First-principles data

Calculations on orthorhombic Cl7 In1 Na2 Sn2 (Imm2, #44) with r²SCAN+rVV10 yield an electron mass (along a) of 0.17 m_e, an electron mass (along c) of 1.5 m_e and an electron mass (along b) of 46 m_e.
Calculations on CrRhO4 (P21/c) with r²SCAN+U yield a magnetisation of 0.20 T and a spin polarisation at Fermi level of 79 %.
With r²SCAN, we obtain for monoclinic Bi2 Co1 Ni1 Zr4 (Pm, #6) a states at the Fermi level per eV per atom of its element (Zr 4d) of 0.77, a states at the Fermi level per eV per atom of its element (Co 3d) of 0.42, a states at the Fermi level per eV per atom of its element (Ni 3d) of 0.58, a states at the Fermi level per eV per atom of its element (Bi 6s) of 0.008 and a states at the Fermi level per eV per atom of its element (Bi 6p) of 0.12.
Calculations on tetragonal La2 Ni1 Pd3 Sb4 (P4̄m2, #115) with r²SCAN yield a states at the Fermi level per eV per atom of its element (La 5d) of 0.47, a states at the Fermi level per eV per atom of its element (La 4f) of 0.094, a states at the Fermi level per eV per atom of its element (Ni 3d) of 0.65, a states at the Fermi level per eV per atom of its element (Pd 4d) of 0.21, a states at the Fermi level per eV per atom of its element (Sb 5s) of 0.029 and a states at the Fermi level per eV per atom of its element (Sb 5p) of 0.30.
With r²SCAN, we obtain for Mg3Ni2Ga (Fd-3m) a formation energy of -0.3 eV/atom.
Calculations on monoclinic Al1 As2 Ba1 Li1 (C2/m, #12) with r²SCAN yield a band centre from the valence band top (filled shells, As 4p) of -1.98 eV.
Calculations on Ba3In2PaO9 (P-3m1) with r²SCAN yield a mean Bader basin volume (Ba) of 23.6 Å³, a mean Bader basin volume (In) of 11.0 Å³, a mean Bader basin volume (Pa) of 14.8 Å³ and a mean Bader basin volume (O) of 14.2 Å³.
Calculations on MgCu4P3 (P4/mmm) with r²SCAN yield a plasma frequency of 3.92 eV, a rms Fermi velocity of 6.30 ×10⁵ m/s, a resistivity times mean free path of 21.6 ×10⁻¹⁶ Ω m², a lowest plasma frequency of 3.74 eV, a highest plasma frequency of 4.01 eV and a resistivity times mean free path along best axis of 20.8 ×10⁻¹⁶ Ω m².